Computed values

dissociative (e, 2e) ionisation of an isolated Fe(allyl) molecule into allyl⁺ and atomic iron by PBE0-D3(BJ)//ωB97X-D3(BJ) (remark: not checked against measurements; a ground state's spin is unsure) -> minimum energy thermochemically required for the reaction at 0 K 9.63 eV
the gas-phase dissociative electron attachment e⁻ + GaCl2(OMe) → GaCl2⁻ + OCH3 by CCSD(T)//ωB97X-D3(BJ) (remark: not checked against measurements) -> minimum energy thermochemically required for the reaction at 0 K 0.71 eV
the gas-phase dissociative electron attachment e⁻ + Si(NMe2)(OMe) → Si(OMe) + NMe2⁻ by r2SCAN-D4//ωB97X-D3(BJ) (remark: not checked against measurements) -> minimum energy thermochemically required for the reaction at 0 K 3.33 eV
dissociative electron attachment to gas-phase H2Se yielding SeH⁻ + H by PBE0-D3(BJ)//ωB97X-D3(BJ) (remark: not checked against measurements) -> minimum energy thermochemically required for the reaction at 0 K 1.14 eV
gas-phase negative ion formation via e⁻ + Al(GeH3)Cl2 → Al(GeH3)Cl + Cl⁻ by B2GP-PLYP-D3(BJ)//ωB97X-D3(BJ) (remark: not checked against measurements) -> minimum energy thermochemically required for the reaction at 0 K 1.41 eV
Sn(NCO)3⁻ formation through loss of neutral NCO in DEA to gaseous Sn(NCO)4 by B2GP-PLYP-D3(BJ)//ωB97X-D3(BJ) (remark: not checked against measurements) -> minimum energy thermochemically required for the reaction at 0 K -0.77 eV
gas-phase reaction e + Te(SH)2 → SH⁺ + Te(SH) + 2e by PBE0-D3(BJ)//ωB97X-D3(BJ) (remark: not checked against measurements) -> minimum energy thermochemically required for the reaction at 0 K 12.57 eV
gas-phase dissociative ionization e⁻ + InH2(SMe) → InH(SMe)⁺ + H + 2 e⁻ by ωB97M-V//ωB97X-D3(BJ) (remark: not checked against measurements) -> minimum energy thermochemically required for the reaction at 0 K 9.70 eV